HSE06 predicts that a Si dangling bond (backed by three O) with added F near the interface of nitrided SiO2 on Si(001) (distance from interface 1 into the amorphous SiO<sub>2</sub>: 5.9 Å) (remark: one site in one model; the site was built around H, so may be tight; a lower structure may be missing; not checked against measurements) has a binding energy (positive if bound) relative to interstitial F 5.5 Å into the amorphous SiO2 (Fermi level at the VBM of Si) of 4.18 eV, a binding energy (positive if bound) relative to interstitial F 5.5 Å into the amorphous SiO2 (Fermi level at mid-gap of Si) of 3.79 eV and a binding energy (positive if bound) relative to interstitial F 5.5 Å into the amorphous SiO2 (Fermi level at the CBM of Si) of 3.23 eV.